Simulation summary

According to LDA, a neutral As vacancy (site 4 of 5) in Al₈PAs₅Sb₂ (Cm) (supercell size: 32 atoms, reference: pure elements) (remark: doubtful: it includes the strain energy of another functional's geometry) has a formation energy of 3.65 eV. At the PBEsol level, Cs2PbGe2Te4 (C2/m) shows a hole mass (harmonic mean over directions) of 0.557 m_e. At the r²SCAN level, La3Pd2Pt2Ga4 (Immm) shows a longitudinal speed of sound in a polycrystal of 3.548 km/s, a transverse speed of sound in a polycrystal of 1.380 km/s and an elastic Debye temperature of 167.7 K. According to rVV10, neutral H in an interstitial position in TaPtTe₅ (Cmcm) (supercell size: 42 atoms, reference: pure elements) has a formation energy of 0.81 eV. At the PBEsol level, CsPbBr₃(100) surface (Cmcm) (d_slab = 6.7 Å) shows an ionization potential of 4.51 eV. In experiments on CsPbBr3 (Pnma), the ionisation energy is 5.91 eV (film, UPS). According to rev-vdW-DF2, substitutional Hf on the Zr site (next to 2 In and 10 Zr) in Zr₅In (P6̄2m) (1 out of 30) (remark: doubtful: it includes the strain energy of another functional's geometry) has a substitution energy of -0.04 eV. According to HSE12s, Sc₂S₂Se(100) surface (Immm) (d_slab = 3.7 Å) has a calculated smallest direct gap of 2.671 eV. At the r2SCAN-L level, BaBF₅ (Pmn2₁) (remark: doubtful: it includes the strain energy of another functional's geometry) shows a formation energy of -3.45 eV per atom.